Simulation summary

r²SCAN gives H2V2O5 in C2/m (+2.4% biaxial strain in the (001) plane, other dimensions held) a net spin moment of 0.22 Bohr magnetons per atom. r²SCAN predicts that β-O in R-3m (-1% biaxial strain in the (0001) plane) has a net spin moment of 1.00 Bohr magnetons per atom. HISS predicts that FeCo6Ge in P-6m2 (remark: doubtful: the run may have ended in a false, metastable or unconverged electronic or spin state) has a net spin moment of 1.75 Bohr magnetons per atom. OFR2 predicts that the Fe-Ir compound FeIr3 in #221 (+2.25% strain along the [110] axis, no transverse cell relaxation) has a net spin moment of 0.00 Bohr magnetons per atom. GGA-PBEsol gives MnPt2Sb in I4/mmm (on the lattice of MnRh2Sb) a net spin moment of 0.99 Bohr magnetons per atom. HSE06+D3(BJ) predicts that V2Zr2Se7Te in #6 (at the lattice parameters of Hf2Zr2Se7Te) has a net spin moment of 0.23 Bohr magnetons per atom. DFT-LDA predicts that barium lanthanum ruthenium oxide (Ba2LaRuO6) in #148 (+1% uniaxial deformation along [0001]) has a net spin moment of 0.29 Bohr magnetons per atom. LDA+U gives iron oxide (Fe2O) in #164 a net spin moment of 2.34 Bohr magnetons per atom.